DFT results

With ωB97X-D3(BJ), we obtain for the transition state of the gas-phase oxidative addition Ru(Me-amd)2(CO) + H2O → RuH(Me-amd)2(OH)(CO) (singlet path; Me-amd: N,N'-dimethylacetamidinate) a magnitude of ν_imag of 512 cm-1 and a total Hirshfeld charge of the reactant 1 fragment of 0.24 e. Calculations on the reaction ScCl2* → ScCl* + Cl* on Al/Sc-terminated Al3Sc(111) with rev-vdW-DF2 yield a Sc-Cl bond length in the transition state (breaking bond) of 3.76 Å, a magnitude of the TS imaginary frequency with the slab atoms held fixed of 46 cm-1, a q_Bader(ads) at the TS of -0.31 e and a ZPE correction to E_a,fwd of -0.01 eV. Calculations on a-In-Ga-O (In:Ga = 1:5) containing an H_i defect (180-atom sample no. 2) with HSE06 + transition-state theory with r2SCAN prefactors (remark: a learned potential made the glass; the activation energy is too high, to judge by measurements) yield a log D (base 10, D in cm²/s) for the +1 charge state at 100 °C of -19.3, a log D (base 10, D in cm²/s) for the +1 charge state at 200 °C of -15.7, a log D (base 10, D in cm²/s) for the +1 charge state at 300 °C of -13.4 and a log D (base 10, D in cm²/s) for the +1 charge state at 400 °C of -11.8. With harmonic transition-state theory on r2SCAN+rVV10//rev-vdW-DF2, we obtain for the reaction Ru(CH3NC(CH2)NCH3)* → Ru* + CH3NC(CH2)NCH3* on Ru(10-11) (remark: the same calculation in rev-vdW-DF2 missed its lab check on barriers) a log10 of the forward rate constant in s⁻¹ at 200 °C of 4.8, a log10 of the forward rate constant in s⁻¹ at 300 °C of 6.3, a log10 of the forward rate constant in s⁻¹ at 400 °C of 7.3 and a log10 of the reverse rate coefficient in s⁻¹ per surface site at 300 °C, for unit coverages of the reacting species of 4.8. Calculations on polar Pca2₁ HfO2 containing Er on 12.5% of cation sites together with compensating O-site vacancies on 3.12% of O sites (stress-free, one quasi-random Hf28Er4O62 cell, single domain, axis 1 the long one and 3 along the polarization as counted from fluorite) with DFT-r2SCAN (remark: not checked against measurements) yield a stiffness matrix element C44 of 79 GPa, a stiffness matrix element C55 of 62 GPa and a stiffness matrix element C66 of 104 GPa. Calculations on the gas-phase reaction Ir(acac)(CO)2 + H2 → IrH(CO)2 + Hacac (acac: acetylacetonato) with ωB97M(2)//PBE0-D3(BJ) (remark: not checked against measurements) yield a ΔrH(298 K) of 203.1 kJ mol⁻¹. With RPBE//rev-vdW-DF2, we obtain for the reaction RuO3(OH)* + H* → RuO3* + H2O* on Al-terminated RuAl(100) (remark: a much lower path may exist; probably too high; only an estimate, as no saddle converged) a transition-state energy relative to the separately adsorbed reactants of 2.38 eV. With rev-vdW-DF2, we obtain for the reaction CpH* → (Cp)* + H* on Al-terminated γ-TiAl(110) (remark: not checked against measurements) a surface reaction energy ΔE, each adsorbate in its own cell of -0.60 eV.